DFT results

single Co atom adsorbed on a pseudomorphic Pd bilayer on Mo(110); r2SCAN+rVV10 (remark: probably depends on the cell's size; the added element's arrangement is assumed); nearest-neighbor Pd distance at the saddle point of the minimum-barrier hop: 2.33 Å; perpendicular height at the transition state for the most favourable hop, referenced to the clean surface's highest atom: 1.66 Å; Bader charge at the saddle point of the lowest-barrier hop: 0.53 e; absolute Hirshfeld spin moment of the adatom at the saddle point of the easiest hop: 2.52 Bohr magnetons
a single Zr adatom on Pd(100); GGA-PBEsol; shortest interatomic distance to Pd at the equilibrium adsorption site (lowest in energy): 2.45 Å; elevation above the unadsorbed surface's outermost atom at the energetically lowest site: 1.47 Å; Bader charge in the most favourable adsorption site: 1.43 e; magnitude of the Hirshfeld atomic spin population N↑ − N↓ of the adatom at the minimum-energy site: 0.00 Bohr magnetons